Computed values

Ta2GaC (space group R-3m) was studied in r²SCAN, where its average partial charge on tantalum by Bader partitioning equals 1.37 e, its average partial charge on gallium by Bader partitioning equals -0.71 e and its average partial charge on carbon by Bader partitioning equals -2.03 e. Mg3IrGa3 (space group C2/m) was studied in r²SCAN, where its average partial charge on magnesium by Bader partitioning equals 1.55 e, its average partial charge on iridium by Bader partitioning equals -2.21 e and its average partial charge on gallium by Bader partitioning equals -0.81 e.